SevenNet-0+D3(BJ) (machine-learned potential) predicts that La4LiGaO8 in C2/m (remark: without LO-TO splitting) has a highest-frequency Γ mode without LO–TO splitting of 640 cm-1.

PBEsol gives LiCd in Pm-3m (remark: without LO-TO splitting) a highest-frequency Γ mode without LO–TO splitting of 318 cm-1.

PET-OMAD-S (machine-learned potential) predicts that ordered GaAs0.2Sb0.8 in P4/mmm (remark: without LO-TO splitting) has a highest-frequency Γ mode without LO–TO splitting of 142 cm-1.

optB88-vdW predicts that W2MoSi6 in C222 (uniaxially strained by -0.5% along [001]) (remark: without LO-TO splitting) has a highest-frequency Γ mode without LO–TO splitting of 407 cm-1.

rigid-ion Morse (force field) predicts that ordered Mg0.5Zn0.5O in P-4m2 (remark: without LO-TO splitting) has a highest-frequency Γ mode without LO–TO splitting of 607 cm-1.

PET-MAD-S 1.6 (machine-learned potential) predicts that L10 PdZn (uniaxially strained by -0.8% along [001]) (remark: without LO-TO splitting) has a highest-frequency Γ mode without LO–TO splitting of 199 cm-1.

PBEsol predicts that CdSiN2 in R3m (+1% biaxial strain parallel to (0001), zero out-of-plane strain) (remark: without LO-TO splitting) has a highest-frequency Γ mode without LO–TO splitting of 1046 cm-1.

PET-OMat-S (machine-learned potential) gives In2AlAsSb2 in P3m1 (+1% biaxial strain in the (0001) plane) (remark: without LO-TO splitting) a highest-frequency Γ mode without LO–TO splitting of 297 cm-1.